HSE06 on r2SCAN geometries gives an O atom (bonded to 2 In and 1 Zn; 3.15 Å from the defect) at interstitial H (charge +1; as a hydroxyl; nearest metals Zn at 2.2 Å, Zn at 2.4 Å, Zn at 2.7 Å, In at 2.7 Å and In at 2.9 Å) in amorphous InGaZnO4 (remark: such values missed their lab check; a learned potential made the glass) a C_Q (e²qQ/h) of ¹⁷O of 3.21 MHz.